Task: estimate the DFT-HSE06 result for YHOSe (P21/m).
Answer: theoretical Eg (direct) 3.778 eV

Task: estimate the DFT (LDA) result for N substituting for O (5-fold site) in MgCu2O3 (Pmmn) (16.7% N) (remark: doubtful: the cell isn't fully relaxed).
Answer: N(E) within ~0.4 eV of EF 0.367 states/eV per atom

Q: What does DFT-HSE06 give for the AgPd4Ca5 (101) surface (P4/mmm) (t_film = 6.9 Å)?
A: The vacuum work function is 3.12 eV.

Q: What does DFT-r2SCAN give for a neutral P monovacancy (V_P) (site 1 of 2) in ordered InP0.5Sb0.5 (P1) (supercell of 36 atoms)?
A: The theoretical largest Eg near the Fermi energy is 0.393 eV.

Task: estimate the r2SCAN+rVV10 result for the HfNi2Ge2 (100) surface (I4/mmm) (t_film = 7.6 Å).
Answer: vacuum work function 4.72 eV

Q: What does SevenNet-0 (machine-learned potential) give for Cu4Hg2Sn2Te7I (Cm) (far pair)?
A: The pair binding energy (negative = bound) is -0.002 eV.

Q: What does PBEsol+SOC give for a (0001)-oriented surface of neptunium tribromide (NpBr3) (P63/m) (t_film = 4.4 Å)?
A: The net magnetization is 0.92 μ_B/atom.

Task: estimate the DFT-r2SCAN result for a neutral Ga-on-Ge antisite defect (Ga_Ge) in GaRh3CaGe (P-6m2) (36-atom supercell, elemental reference states).
Answer: E_f 0.16 eV